Computed values

crystal & symmetry & method & ε$_{s}$ & experiment \\
\hline
tetragonal LiBeP & P4/nmm, No. 129 & DFT (r2SCAN) & 14.6 & - \\
rhombohedral perovskite LaAlO$_{3}$ & - & DFT (r2SCAN) & 26.9 & static permittivity = 24 (rhombohedral perovskite, approximate value) \\